Calculations on calcium-doped Hf$_{0.5}$Zr$_{0.5}$O$_2$ in the polar Pca2_1 phase, Ca on 3.12% of cation sites with compensating V_O on 1.56% of O sites (biaxially strained (+2%) (111) film, single Zr$_{16}$Hf$_{15}$CaO$_{63}$ SQS, coherent polarization reversal by exchange of the polar and nonpolar spacer layers) with HSE06 on r2SCAN+rVV10 geometries (remark: not checked against measurements; may be too low, as this method's own top may lie elsewhere; another path to the same state is lower) yield a barrier height for polarization switching of 36.7 meV per formula unit.
Calculations on the reaction Si-N + H2 → Si-H + H-N of one molecule with one Si-N bond in amorphous SiBCN (hydrogen content 8 at.%, cell composition Si$_{28}$B$_{24}$N$_{54}$C$_8$H$_{10}$) (attack on Si bonded to 3 N and 1 C, at one 1.86 Å bond chosen for a low-energy TS, the leaving N linking 3 Si with angles of 107° and 119° to that bond) with PBE0-D3(BJ) on r2SCAN+rVV10 geometries (remark: barely checked against measurements; the glass is a bond-switching model; this glass's gap and easiest reactions may be those of defects; probably about 0.2 eV too low, to judge by coupled cluster on molecules) yield an E$_{TS}$ (vs. free gas + empty glass) of 0.92 eV and an activation energy relative to the molecule's lowest-energy state next to the bond of 0.97 eV.
Calculations on the recoil ejection of WCl from the surface of initially bare W(110), then modified (added Cl: 4.7 per nm²) (kick along the outward normal to the group WCl as a whole with ligands that it shared with its neighbours, which has 10 W-W, 1 W-Cl and 2 Cl-W bonds to the surface and whose W lies 1.83 Å below the highest atom, 0.85 nm² cell at 0 K) with r2SCAN (remark: this method missed its lab check on differences between elements' cohesive energies) yield an unrelaxed removal energy of neutral WCl (all atoms fixed) of 10.35 eV.
With r2SCAN with spin–orbit coupling, we obtain for LuOs2 (P63/mmc) (r2SCAN structure) a ρ₀λ product along a (constant mean free path approximation) of 19.2 ×10⁻¹⁶ Ω m², a ρλ along the c axis at constant λ of 7.76 ×10⁻¹⁶ Ω m² and a product of bulk resistivity and electron mean free path ρ$_{0λ}$ (constant λ, conductivity averaged over directions) of 12.9 ×10⁻¹⁶ Ω m².
With r2SCAN-D4/SMD//B3LYP-D4, we obtain for the aqueous cleavage of the Si-N bond of Si(OSiH3)2(OH)-NHSiH3 (a cluster model of silicon oxynitride) by HF (3 further explicit waters, etchant at 1 mol/L, associative path) (remark: this method missed its lab check; ωB97M-V's Si-N barriers are far below those from measured etch rates) a Gibbs free energy of activation ΔG‡ at 25 °C for the greatest climb from the reactants or any previously reached minimum of 47.9 kJ/mol and a log10 of the pseudo-first-order Eyring rate constant per bond in s⁻¹ at 25 °C and 1 mol/L etchant of 4.4.
With ωB97X-D3(BJ), we obtain for gaseous Rh(EtCp)(C2H4)2⁺ (doublet, cation of: (ethylcyclopentadienyl)bis(ethylene)rhodium) a lowest Hirshfeld spin population on one ethylene ligand of 0.08 and a highest Hirshfeld spin population on one ethylene ligand of 0.09.
With ωB97M-V/C-PCM//B3LYP-D4, we obtain for the aqueous cleavage of the Si-O bond of Si(CH3)3-OSiH3 (a cluster model of a low-k organosilicate) by water (helped by F⁻) (3 further explicit waters, etchant at 1 mol/L, direct path with no adduct) (remark: this method missed its lab check) a Gibbs energy change ΔG for forming the prereaction complex from the separated reactants at 25 °C of 39.3 kJ/mol, a Gibbs energy of the transition state relative to the separated reactants (Si-O forms, Si-O breaks and H transfer, 25 °C) of 112.7 kJ/mol and a Gibbs free energy change from the separated reactants to the product complex at 25 °C of 35.7 kJ/mol.
Calculations on the elementary step cyclo[CH(SiCl$_3$)CHCHCHCH]_ads → Cp_ads + SiCl$_3$_ads at the silicon-terminated NbSi$_2$(10$\bar{1}$2) surface with harmonic transition-state theory on RPBE//rev-vdW-DF2 yield a log10(k$_f$/s⁻¹) at 200 °C of -6.2, a log10(k$_f$/s⁻¹) at 300 °C of -2.8, a log10(k$_f$/s⁻¹) at 400 °C of -0.5, a log10 of the reverse rate constant in s⁻¹ at 300 °C, per site at unit coverages of -4.6 and a common logarithm of the reaction probability per molecule striking the surface from the gas at 300 °C of -22.3.
Calculations on the gas-phase dissociation CH2=C=O⁻ → CHCO + H⁻ (parent molecule: ketene) with ωB97M-V//ωB97X-D3(BJ) (remark: not checked against measurements; the ion is at best metastable) yield a dissociation energy D_0 of 3.40 eV.
With DD-r2SCAN, we obtain for interstitial H in β-Si3N4 (P63/m) (in its lowest form at each charge) (remark: not checked against measurements) a V$_{rel}$ (q = +1, E$_F$ = VBM) of 2.0 Å3, a relaxation volume in charge state +1 with the Fermi level at the conduction band minimum of 4.2 Å3, a formation energy shift per percent of tensile biaxial (001) strain, q = +1, at E$_F$ = E$_V$ of -76 meV/% and a slope of defect formation energy vs. tensile strain, uniaxial stress along [100], charge +1, Fermi level at the valence band edge of -22 meV/%.
Calculations on w-GaN:Gd with Gd at 8.33% of cation sites ((0001)-oriented film at +2% biaxial strain, single Ga$_{44}$Gd$_4$N$_{48}$ special quasirandom structure) with PBEsol (remark: not checked against measurements) yield a longitudinal wave velocity along the c axis at constant electric displacement of 6.99 km/s.
With r2SCAN+rVV10, we obtain for F-covered Cu(111) at a coverage of 4.6 F atoms/nm², starting from the clean surface (cell area 0.66 nm²) a number of broken back bonds per cell of 0.0.